According to vdW-DF-C09, CsCl-type LiAg (Pm-3m, #221) (+1% uniaxial strain along [110]) has a DOS near EF (about ±0.2 eV) of 0.288 states/eV per atom, a ΔE vs. the undeformed cell of 0.424 meV atom⁻¹ and a uniaxial tensile stress (negative in compression) of 0.756 GPa.
At the WC level, anti-CdI2-type W₂C shows a DOS near EF (about ±0.2 eV) of 0.467 states/eV per atom and a mean carrier speed at the Fermi energy of 6.898 10⁵ m/s.